| Formula | Symmetry | System | Method | Calculated smallest direct gap [eV] |
|---|---|---|---|---|
| MgCdS2 | Cm | (010) surface, 6.1 Å film | TASK | 4.042 |
| CrNa2O4(1 0 0) | I-42m | d_slab = 13.8 Å | HSE06 | 4.327 |
| HfIn2Se3 | P2_1/m | free-standing 2D crystal, 1 ML | HISS+SOC | 1.250 |
| PtSn2Nb2S10 | Cm | sheet, 2 layers | HISS | 0.506 |